At the r2SCAN with HSE06's shift level, a-Al₀.₃₉Hf₀.₃₄Sr₀.₂₇O₁.₀₂₃N₀.₃₄₁ (remark: a learned potential made the glass) shows a calculated optical band gap (Tauc) of 4.14 eV and a refractive index at 633 nm of 1.958. At the r2SCAN with HSE06's shift level, amorphous 51Ta₂O₅-29Al₂O₃-20Nb₂O₅ (mol%) (remark: a learned potential made the glass) shows a calculated optical band gap (Tauc) of 4.49 eV and a refractive index at 633 nm of 2.014.